Simulation summary

## GaAlP₂ in P3m1, trigonal, V_P× (next to 3 Al and 1 Ga), 36-atom cell
r2SCAN meta-GGA results
remark: doubtful
net spin moment of the cell: 0.250 μB
largest spin moment on one atom: 0.095 μB

## 4H-SiC in P63mc, N substituting for C (site 2 of 2), 1 in 16
vdW-DF-C09 results
remark: doubtful
net spin moment of the cell: 0.180 μB
largest spin moment on one atom: 0.024 μB

## Al₃GaN₄ in Pm3̄m, cubic, Se_N (next to 6 Al), 1 in 16
DFT-LDA results
remark: doubtful
net spin moment of the cell: 0.333 μB
largest spin moment on one atom: 0.028 μB

## KBr in R3̄m, rhombohedral, S_Br, under -2.4% of biaxial strain in the (111) plane, 1 in 16
TPSS results
remark: doubtful: the cell isn't fully relaxed
net spin moment of the cell: 0.999 μB
largest spin moment on one atom: 0.500 μB

## GaAl₃As₄ in Pm, monoclinic, V_Al× (site 3 of 6), 32-atom cell
DFT (PBE) results
remark: doubtful
net spin moment of the cell: 0.001 μB
largest spin moment on one atom: 0.000 μB

## Ba₂SrTi₃O₉ in Pm, monoclinic, V_Ti× (site 1 of 2), 30-atom cell
DFT (PBEsol) results
remark: doubtful
net spin moment of the cell: 4 μB

## Li₃GaAl₂O₆ in C2/m, monoclinic, Pb_Al, 1 in 6
DFT (PBEsol) results
net spin moment of the cell: 0.925 μB
largest spin moment on one atom: 0.248 μB

## defect chalcopyrite HgGa₂Se₄, V_Ga× (site 1 of 2), 35-atom cell
DFT (PBEsol) results
net spin moment of the cell: 0.998 μB
largest spin moment on one atom: 0.146 μB

## γ-LiV₂O₅, Ti_V (8-fold site), 1 in 8
DFT (PBEsol) results
net spin moment of the cell: 2.999 μB
largest spin moment on one atom: 0.806 μB

## Rb2PtI6 in Fm-3m, Se substituting for I, 1 in 24
DFT (PBEsol) results
remark: doubtful: the moment doesn't fit the electron count, so bands are partly filled on this k-mesh
net spin moment of the cell: 1.153 μB
largest spin moment on one atom: 0.470 μB

## HfZr2TiO8 in I-4, Sb substituting for Ti, 1 in 4
DFT (PBEsol) results
net spin moment of the cell: 0.999 μB
largest spin moment on one atom: 0.237 μB

## Li₂SiO₃ in Cmc2₁, orthorhombic, V_Li×, 48-atom cell
PBEsol+D3 results
net spin moment of the cell: 1 μB
largest spin moment on one atom: 0.195 μB

## wurtzite BP, B_P×, 36-atom cell
DFT (PBE) results
net spin moment of the cell: 0.004 μB
largest spin moment on one atom: 0.001 μB

## AlBN2 in P-4m2, Pb substituting for Al, 1 in 8
PBE+D3 results
net spin moment of the cell: 1 μB
largest spin moment on one atom: 0.340 μB

## BaSrF₄ in Pmn2₁, orthorhombic, V_F× (next to 1 Ba and 2 Sr), 24-atom cell
DFT (PBE) results
net spin moment of the cell: 1 μB
largest spin moment on one atom: 0.026 μB

## InAlO₃ in C2/m, monoclinic, V_Al×, 30-atom cell
DFT (PBE) results
net spin moment of the cell: 3.001 μB
largest spin moment on one atom: 0.588 μB

## Ti₂Si₃C₅ in R3m, rhombohedral, V_C× (site 4 of 5), 40-atom cell
DFT (PBEsol) results
remark: doubtful: the moment doesn't fit the electron count, so bands are partly filled on this k-mesh
net spin moment of the cell: 0.935 μB
largest spin moment on one atom: 0.162 μB

## In₃GaP₂As₂ in P3m1, trigonal, V_As× (next to 1 Ga and 3 In), 32-atom cell
r2SCAN meta-GGA results
remark: doubtful
net spin moment of the cell: 0.387 μB
largest spin moment on one atom: 0.044 μB

## ZrSSe, V_Se× (site 2 of 3) in a sheet, 24-atom cell
r2SCAN+D3(BJ) results
remark: doubtful: the moment doesn't fit the electron count, so bands are partly filled on this k-mesh
net spin moment of the cell: 0.518 μB
largest spin moment on one atom: 0.087 μB

## willemite-II Si3N4 in I-43d, neutral Si vacancy, 28-atom cell
r2SCAN meta-GGA results
net spin moment of the cell: 4 μB

## MgZn4SSe4 in R3m, Bi substituting for Zn (site 2 of 4), 1 in 12
DFT (PBEsol) results
net spin moment of the cell: 0.999 μB
largest spin moment on one atom: 0.208 μB

## Ta₃NbO₁₀ in Pmm2, orthorhombic, W_Ta (7-fold site), 1 in 6
SCAN results
remark: doubtful
net spin moment of the cell: 0.333 μB
largest spin moment on one atom: 0.128 μB

## In₂Ga₃P₂As₃ in Cm, monoclinic, V_Ga× (next to 2 As and 2 P), 30-atom cell
PBEsol0 results
remark: doubtful
net spin moment of the cell: 2.998 μB

## H12CrN4Cl2I in C2/m, S substituting for Cl, 1 in 4
DFT (PBE) results
net spin moment of the cell: 5 μB
largest spin moment on one atom: 2.785 μB

## SiO₂ in Fddd, orthorhombic, V_Si×, 36-atom cell
r2SCAN meta-GGA results
net spin moment of the cell: 4 μB
largest spin moment on one atom: 0.863 μB

## LuGa₂AlO₆ in R3, rhombohedral, Zn_Al, 1 in 4
PBE+D3(BJ) results
net spin moment of the cell: 1 μB
largest spin moment on one atom: 0.111 μB

## antifluorite Mg₂Ge in Fm3̄m, cubic, Bᵢ×, 24-atom cell
B3LYP results
remark: doubtful
net spin moment of the cell: 0.000 μB
largest spin moment on one atom: 0.000 μB

## K₄ZnAs₂ in R3̄m, rhombohedral, As_Zn×, 28-atom cell
PBE+D3(BJ) results
net spin moment of the cell: 1 μB
largest spin moment on one atom: 0.394 μB

## CsCaH₃ in R3̄m, rhombohedral, V_Cs×, under -1% of biaxial strain in the (111) plane (on the ordered crystal's own axes), 45-atom cell
DFT-LDA results
remark: doubtful
net spin moment of the cell: 0.271 μB
largest spin moment on one atom: 0.008 μB

## Al₆GaBP₈ in I4̄m2, tetragonal, Al_P× (next to 1 B), 32-atom cell
PBE+D4 results
remark: doubtful: the moment doesn't fit the electron count, so bands are partly filled on this k-mesh
net spin moment of the cell: 0.667 μB
largest spin moment on one atom: 0.263 μB

## GaAlNP in P3m1, neutral Ga vacancy, 36-atom cell
DFT (PBE) results
remark: doubtful: the moment doesn't fit the electron count, so bands are partly filled on this k-mesh
net spin moment of the cell: 0.771 μB
largest spin moment on one atom: 0.062 μB

## alpha-Ge₃N₄, C_N (site 4 of 4), 1 in 16
DFT (PBE) results
net spin moment of the cell: 0.999 μB
largest spin moment on one atom: 0.395 μB